Calculations on gold at the silicon position in 4H-CSi (hexagonal Si position in the 4H lattice, charge q = -1, 2 unpaired e⁻, free-carrier scattering omitted, defects at 1E20/cm3, directional avg.) with r2SCAN + T-matrix and Boltzmann transport (remark: this method missed its lab check on dopants that give free carriers; the defect's scattering is probably a little low; leaves out scattering by the defect's spin or reorientation; the force constants are rough; sensitive to a small gap between the defect's levels) yield a 300 K lattice thermal conductivity with phonon MFPs boundary-limited to 20 nm of 22.7 W/m-K, a 300 K lattice thermal conductivity with phonon MFPs boundary-limited to 100 nm of 42.6 W/m-K and a 300 K lattice thermal conductivity with phonon MFPs boundary-limited to 1000 nm of 58.5 W/m-K.